compound  symmetry  functional  bulk modulus [GPa]
Ba21Bi8Br18  Fm-3m  r2SCAN  16